| Crystal | Theory | Remark | Result |
|---|---|---|---|
| Pnnm FeAs2(001) on I4/m CsAgO(101), fit 2 | r²SCAN+rVV10 | - | work of separation 1.02 J m⁻²; shortest nearest-neighbor distance across the interface 1.72 Å; interfacial dipole shift 2.89 eV |
| ScPt(110) [Pm-3m] on a SrSn(001) [Cmcm] substrate, lattice match 3 | r²SCAN+rVV10 | - | work of separation 1.58 J m⁻²; shortest nearest-neighbor distance across the interface 2.76 Å; contact potential difference (CPD) 0.222 eV |
| Rh2P(110) [Fm-3m] on a V3S(110) [I-42m] substrate | r²SCAN+rVV10 | - | work of separation 3.21 J m⁻²; shortest nearest-neighbor distance across the interface 2.24 Å; contact potential difference (CPD) 1.29 eV |
| Im-3m Ta(110) on C2/m Al2O3(100), fit 2 | r²SCAN+rVV10 | this method failed a lab check: work of separation | work of separation 0.842 J m⁻² |
| TiC(100) [Fm-3m] on a TaSb2(20-1) [C2/m] substrate | r²SCAN+rVV10 | - | work of separation 1.12 J m⁻²; shortest nearest-neighbor distance across the interface 2.19 Å; contact potential difference (CPD) -0.340 eV |
| interface between CuPd(110) and LiNbO3(11−20) | r²SCAN+rVV10 | this method failed a lab check: a work of adhesion's change between two substrates | work of separation 0.990 J m⁻²; work of adhesion (limited to the metal's work of cohesion) 0.986 J m⁻²; wetting angle θ 120 deg |
| Rh(111) on BaWO4(101) (scheelite structure) | r²SCAN+rVV10 | this method failed a lab check: a work of adhesion's change between two substrates | work of separation 0.710 J m⁻²; work of adhesion (limited to the metal's work of cohesion) 0.714 J m⁻²; wetting angle θ 137 deg |
| Ba2SnO4(001) [I4/mmm] on a TiO2(100) [P42/mnm] substrate | r²SCAN+rVV10 | - | work of separation 0.390 J m⁻²; shortest nearest-neighbor distance across the interface 3.01 Å; interfacial dipole shift -1.41 eV |
| RbTmO2(10-14) [R-3m] on a LaScO3(111) [Pnma] substrate | r²SCAN+rVV10 | - | work of separation 1.23 J m⁻²; shortest nearest-neighbor distance across the interface 2.18 Å; interfacial dipole shift -1.20 eV |
| bilayer Na2Hf(OH)6 | r²SCAN+rVV10 | - | work of separation 0.449 J m⁻²; interlayer shear stiffness 53.5 GPa/nm; vertical gap between the layers' outermost atomic centres 0.483 Å |
| TaO2(100) [P42/mnm] on an IrO2(100) [P42/mnm] substrate | r²SCAN+rVV10 | - | work of separation 3.64 J m⁻²; shortest nearest-neighbor distance across the interface 1.85 Å; contact potential difference (CPD) -1.14 eV |
| Fm-3m MgSe(100) on Fm-3m LaN(100), fit 2 | r²SCAN+rVV10 | - | work of separation 0.614 J m⁻²; shortest nearest-neighbor distance across the interface 2.08 Å; interfacial dipole shift 1.23 eV |
| CaNb2O6(100) [Pbcn] on an AlGaAs2(112) [P-4m2] [zincblende (110)] substrate | r²SCAN+rVV10 | - | work of separation 0.607 J m⁻²; shortest nearest-neighbor distance across the interface 1.78 Å; interfacial dipole shift -2.53 eV |
| P63/mmc WSe2(0001) on R-3m Sr3V2O8(0001) | r²SCAN+rVV10 | - | work of separation 0.386 J m⁻²; shortest nearest-neighbor distance across the interface 3.32 Å; interfacial dipole shift 0.427 eV |
| SrN6(001) [Fddd] on a BaSnO3(100) [Pm-3m] substrate, lattice match 2 | r²SCAN+rVV10 | - | work of separation 0.717 J m⁻²; shortest nearest-neighbor distance across the interface 2.22 Å; interfacial dipole shift 1.85 eV |
| interface between Fe(110) and La2SiO5(−101) | r²SCAN+rVV10 | this method failed a lab check: a work of adhesion's change between two substrates | work of separation 1.29 J m⁻²; work of adhesion (limited to the metal's work of cohesion) 1.29 J m⁻²; wetting angle θ 123 deg |
| Pd20Te7(11-20) [R-3] on a MgAu(110) [Pm-3m] substrate | r²SCAN+rVV10 | - | work of separation 2.17 J m⁻²; shortest nearest-neighbor distance across the interface 2.56 Å; contact potential difference (CPD) 0.778 eV |
| Lu2O3(100) [Ia-3] on a ZnGa2S4(100) [I-4] substrate | r²SCAN+rVV10 | - | work of separation 1.19 J m⁻²; shortest nearest-neighbor distance across the interface 1.82 Å; interfacial dipole shift -1.00 eV |
| NbN(10-11) [P-6m2] on a Hf(0001) [P63/mmc] substrate | r²SCAN+rVV10 | - | work of separation 3.98 J m⁻²; shortest nearest-neighbor distance across the interface 2.28 Å; contact potential difference (CPD) -1.04 eV |
| Mg(0001) [P63/mmc] on a La4Ti3O12(0001) [R-3] substrate | r²SCAN+rVV10 | this method failed a lab check: work of separation | work of separation 0.845 J m⁻² |
| Cmce BaB2Se6(001) on Fd-3m Ge(110) | r²SCAN+rVV10 | - | work of separation 0.884 J m⁻²; shortest nearest-neighbor distance across the interface 2.40 Å; interfacial dipole shift -0.301 eV |
| NiSb2(101) [Pnnm] on a ZrRu(100) [Pm-3m] substrate, lattice match 2 | r²SCAN+rVV10 | - | work of separation 3.01 J m⁻²; shortest nearest-neighbor distance across the interface 2.59 Å; contact potential difference (CPD) 0.570 eV |
| Pt(110) [Fm-3m] on an YSi2(103) [I41/amd] substrate, lattice match 4 | r²SCAN+rVV10 | - | work of separation 4.49 J m⁻²; shortest nearest-neighbor distance across the interface 2.28 Å; contact potential difference (CPD) 1.16 eV |
| YOF(0001) [R-3m] on an AgCuS(001) [Cmcm] substrate | r²SCAN+rVV10 | - | work of separation 0.651 J m⁻²; shortest nearest-neighbor distance across the interface 2.20 Å; interfacial dipole shift -0.878 eV |